1. Bi4Ge3O12(110)/Rb2S(110) stack: r²SCAN+rVV10 with HSE06 band edges valence band offset ΔEv (positive if lower in Rb2S) -1.38 eV, conduction band offset ΔEc (positive if lower in Rb2S) 0.239 eV
2. SrF2(111)/t-HfO2(101) interface: r²SCAN+rVV10 work of separation 1.09 J/m², shortest interatomic distance across the interface 2.09 Å, interfacial dipole energy -1.31 eV
3. ScAl3(100)/body-centered cubic W(100) interface: r²SCAN+rVV10 work of separation 4.52 J/m², shortest interatomic distance across the interface 2.49 Å, contact potential difference Φ(ScAl3) − Φ(W) -0.125 eV
4. Ag contact on InAs(100): r²SCAN with HSE06 band edges (remark: this method failed a lab check: a barrier's change between two contacts on one III–V crystal; this method failed a lab check: a barrier's change between two nitrides or other such compounds on Si or Ge) n-type Schottky barrier height -0.361 eV, p-type Schottky barrier height 0.610 eV
5. R-3m NaYS2(10-14) on Fd-3m Si(100), fit 3: r²SCAN+rVV10 shortest interatomic distance across the interface 2.28 Å, interfacial dipole energy -1.63 eV
6. YScO3(100)/CeO2(110) stack: r²SCAN+rVV10 with HSE06 band edges valence band offset ΔEv (positive if lower in CeO2) -0.654 eV, conduction band offset ΔEc (positive if lower in CeO2) 2.17 eV
7. Y2SiO5(20-1)/CdZnTe2(100) [zincblende (110)] stack: r²SCAN+rVV10 with HSE06 band edges valence band offset ΔEv (positive if lower in CdZnTe2) -2.88 eV, conduction band offset ΔEc (positive if lower in CdZnTe2) 2.16 eV
8. AgCl(110)/BP(110) stack: r²SCAN+rVV10 with HSE06 band edges valence band offset ΔEv (positive if lower in BP) -1.23 eV, conduction band offset ΔEc (positive if lower in BP) -0.823 eV
9. ML GaSe on a ZrTe2 electrode: r²SCAN+rVV10 unrelaxed separation energy per unit area 0.222 J/m², interfacial spacing 3.64 Å, WF of the contact 5.01 eV, change in vacuum level upon adsorption of the 2D material -0.0957 eV
10. magnesium mercury selenide (MgHgSe2) (Pmn21): DFT (r2SCAN) mass per unit volume 5.71 g/cm^3, E_hull (compound itself excluded from the hull) 16 meV/atom, energy of cohesion 2.66 eV atom⁻¹
11. Ir(100)/Ba2MgWO6(100) interface: r²SCAN+rVV10 (remark: this method failed a lab check: work of separation) work of separation 1.54 J/m²
12. monolayer YOI stacked on monolayer Cu2WS4: r²SCAN+rVV10 with HSE06 band edges (remark: this method failed a lab check: barrier for holes) valence band offset ΔEv (positive if lower in YOI) 0.497 eV